Within LDA, a neutral Se-on-S antisite in HfTiS2Se2 in P2/m (24-atom cell) is found to have a density of states N(E) averaged over approximately E_F ± 0.4 eV of 0.243 states/eV per atom.
the (001) Mo₈NbTa₂ surface in C2/m (13.7 Å thin film) was studied in HSE06, where its work function Φ equals 3.66 eV.
Within HSE06+D3(BJ), As substituting for S (site 2 of 2) in Hf2TaS4Se2 in P-3m1 (1 in 16) is found to have a density of states N(E) averaged over approximately E_F ± 0.4 eV of 0.203 states/eV per atom.
Within BEEF-vdW, a neutral magnesium vacancy in GaMgCa₆ in I4/mmm (32-atom supercell) is found to have a density of states N(E) averaged over approximately E_F ± 0.4 eV of 0.950 states/eV per atom.